DFT results

Formula, Space group, System, Method, Remark, E_surf [J m-2]
Cd2Cr4TeS7, R3m, (01-12) surface, DFT (r2SCAN), -, 0.7
arsenic trioxide, P321, (0001) face, r²SCAN+rVV10, perhaps lowered by a distortion, 0.1
NiPd2, I4/mmm, (001) surface, DFT (r2SCAN), -, 1.6
K4CdAsP, I4mm, (112) face, DFT (r2SCAN), -, 0.3
Zn6Mn2As2Te5, I-4m2, (100) face, r²SCAN+rVV10, -, 0.6
AgNiFe9F30, P-1, (010) face, r²SCAN+U, may be polar, 0.7
galena (lead sulfide), Fm-3m, (110) face, r²SCAN+rVV10, -, 0.5
Ta3W, P4/nmm, (104) surface, DFT (r2SCAN), -, 2.8
Co2ZnGe, P-6m2, (10-12) surface, DFT (r2SCAN), -, 1.3
Cs8CrO5(N3)3F, P1, "(001) face, spin polarisation off", r²SCAN+rVV10, perhaps lowered by a distortion, 0.3
Gd2CrNiSi4, Pmmn, (112) face, DFT (r2SCAN), -, 1.5
Sr3As2, R-3c, (11-20) surface, DFT (r2SCAN), -, 0.7
Mn2Fe2GaGe, P3m1, (10-12) face, DFT (r2SCAN), -, 1.5
Ba4Be4Si19, I-43m, (211) face, DFT (r2SCAN), -, 1.1
NbW2CoB3, Cmcm, (131) face, DFT (r2SCAN), -, 3.4
Cu3P, P63cm, (10-11) surface, r²SCAN+rVV10, -, 1.2